{"compound": "Ba3(AsO4)2", "space_group": "No. 166", "method": "r2SCANh", "total magnetic moment per atom [μB per atom]": 0.00}